DFT results

With SevenNet-0 (machine-learned potential), we obtain for Cr2VAs2I2 (space group C2/m) (+2% biaxial strain in the (001) plane) an E(ε) − E(0) of 4.373 meV atom⁻¹ and a mean biaxial stress (tension positive) of 1.484 GPa.

With rev-vdW-DF2, we obtain for WMo3Te8 (space group Pmm2) (+1.6% biaxial strain in the (010) plane) (remark: doubtful) an E(ε) − E(0) of 5.759 meV atom⁻¹.

With GGA-PBE, we obtain for wurtzite CdS (space group P63mc) (+1.5% biaxial strain in the (0001) plane) an E(ε) − E(0) of 3.229 meV atom⁻¹ and a mean biaxial stress (tension positive) of 1.280 GPa.

With GGA-PBE, we obtain for trigonal Zn2MgO3 (space group P3m1, No. 156) (-0.75% biaxial strain in the (0001) plane) an E(ε) − E(0) of 1.161 meV atom⁻¹ and a mean biaxial stress (tension positive) of -1.850 GPa.

With rigid-ion Morse (force field), we obtain for tetragonal Ti2SrBaO6 (space group P4/mmm, No. 123) (+1.5% shear strain between [110] and [001]) an E(ε) − E(0) of 1.105 meV atom⁻¹ and a shear stress component of 1.897 GPa.

Calculations on monoclinic Sn5O6 (space group P21/c, No. 14) (+2% uniaxial strain along [001]) with PBE+D3(BJ) yield an E(ε) − E(0) of 1.353 meV atom⁻¹ and a uniaxial stress (tension positive) of 1.345 GPa.

Calculations on W4Se5Te3 (space group P3m1) (+0.75% biaxial strain in the (0001) plane) with PET-MAD-S 1.6+D3(BJ) (machine-learned potential) yield an E(ε) − E(0) of 1.375 meV atom⁻¹ and a mean biaxial stress (tension positive) of 1.295 GPa.

Calculations on Ag2In2Sn (space group Cm) (-1% biaxial strain in the (100) plane) with GGA-PBE yield an E(ε) − E(0) of 0.499 meV atom⁻¹ and a mean biaxial stress (tension positive) of -0.386 GPa.